crystal  space group  system  method  remark  result
gaseous As(O)H⁻  -  doublet, anion of: hydridooxoarsenic  ωB97X-D3(BJ)  -  ZPE 0.219 eV
a-SiO2 with 4.1 F atoms/nm²  -  etch step (*O)2SiF2 + CF4(g) → (*O)SiF3 + *OCF3 (CF4 breaking the Si-O back bond), at the Si atom initially bonded to two F (1.56, 1.58 Å) and two O (1.60, 1.61 Å), 1.61 Å bond cleaved, 1.45 nm² surface cell  r²SCAN+rVV10  one patch of a glass that a learned potential made; one site of one small amorphous model; the surface is metastable, as it has a lower form; charges from the smooth valence density  net Bader charge on the O atom involved in the reaction at the transition state -1.55 e; net Bader charge on the Si atom involved in the reaction at the transition state 3.29 e; net Bader charge on the C atom involved in the reaction at the transition state 2.59 e; net Bader charge on the F atom involved in the reaction at the transition state -0.81 e
H/Si(001)-(2×1)  -  reaction GeH4(g) + H* → GeH3* + H2(g) (exchange with a surface group; the molecule's Ge atom gives one of its own H atoms to the leaving group, and takes the surface's) at a surface Ge atom next to Ge, surface supercell of 2.36 nm²  r²SCAN+rVV10  -  length of the newly formed Ge-Ge bond in the product 2.41 Å; length of the newly formed Ge-H bond in the product 1.53 Å
lone molybdenum adatom on suspended monolayer 1H-MoSe2 with one oxygen dopant replacing an Se atom of the upper face  -  adsorbed from above, 81-atom sheet supercell  HSE06+rVV10 on r²SCAN+rVV10 geometries  -  HOMO energy relative to the vacuum level on the atom's side -4.77 eV; bottom empty electronic level, measured from the vacuum level on the side where the atom sits -3.87 eV
cubic AsB  No. 216  silicon interstitial defect, 1×10²⁰ cm⁻³ of defects in the +2 charge state, neglecting phonon-carrier scattering  PBEsol (partly with r²SCAN force constants) + T-matrix and Boltzmann transport  the same calculation in r2SCAN missed its lab check on dopants that give free carriers; from a small supercell, whose images affect the defect strongly  mean phonon-defect scattering rate τ⁻¹ at a frequency of 1.5 THz 0.29 ns⁻¹; mean phonon-defect scattering rate τ⁻¹ at a frequency of 2 THz 1.1 ns⁻¹; mean phonon-defect scattering rate τ⁻¹ at a frequency of 3 THz 10 ns⁻¹; mean phonon-defect scattering rate τ⁻¹ at a frequency of 4 THz 95 ns⁻¹; mean phonon-defect scattering rate τ⁻¹ at a frequency of 6 THz 130 ns⁻¹; mean phonon-defect scattering rate τ⁻¹ at a frequency of 8 THz 69 ns⁻¹
isolated neutral Si–Ar diatomic system  -  lowest state found, head-on (180° c.m. scattering), c.m. energies  scalar-relativistic ωB97M-V  not checked against measurements  distance of closest approach at 1 eV 2.105 Å; distance of closest approach at 3 eV 1.816 Å; distance of closest approach at 10 eV 1.506 Å; distance of closest approach at 30 eV 1.239 Å; distance of closest approach at 100 eV 0.942 Å; distance of closest approach at 300 eV 0.651 Å
O-deficient, Lu-doped monoclinic ZrO2 (P21/c), 6.25% of cation sites holding Lu and 1.56% of O sites empty for charge neutrality  -  coherent with the (001) plane of the polar phase at -2% biaxial strain, in its own most stable orientation, one SQS supercell (Zr30Lu2O63)  LDA  not checked against measurements  mean static relative permittivity at constant strain 18.2; out-of-plane static permittivity at fixed strain, long axis along the film normal and twofold axis in plane 15.6; ε∞ (mean) 5.26; lowest principal low-frequency permittivity at constant strain, electronic plus ionic 15.4; middle principal static relative permittivity at fixed strain 18.9; greatest principal value of the static relative permittivity tensor at zero strain change 20.2
the reaction SiH3* → SiH2* + H* on Si-terminated TaSi2(10-12)  -  -  RPBE//rev-vdW-DF2  -  activation energy from the adsorbed reactant 0.17 eV
reaction InCl2Br(g) → InCl2(g) + Br(g)  -  -  ωB97M-V//ωB97X-D3(BJ)  not checked against measurements  energy required to break the bond at T = 0 K 3.13 eV
La_Hf–V_O at the head-to-tail 90° (011) DW in o-HfO2 (Pca21)  -  a twin that exchanges b and c, by the operation (a,c,b), charge +1, defect at (0, 0, 0) and (0.25, -0.25, -0.25) of the non-polar parent's cell, 3-fold O site, one defect per 74 Å² of wall  r²SCAN+rVV10  not checked against measurements; the periodic cell distorts the wall's potential step; uncorrected for its images' field, which can attract the wall  absolute value of the defect energy difference between the two domains 0.000 eV
gas-phase dissociative electron attachment e⁻ + B(OEt) → B⁻ + OEt  -  -  CCSD(T)//ωB97X-D3(BJ)  not checked against measurements; a structure keeps a stray imaginary mode  thermochemical threshold Eth(0 K) 5.94 eV
N2H4 adsorbed on the Rh(111) surface with 1.3 preadsorbed acetylacetonate ligands per nm²  -  1.57 nm² cell, acac: acetylacetonate  optB88-vdW//rev-vdW-DF2  the same calculation in rev-vdW-DF2 missed its lab check on clean surfaces  surface binding energy of the adsorbate, Eb (negative if bound) -1.78 eV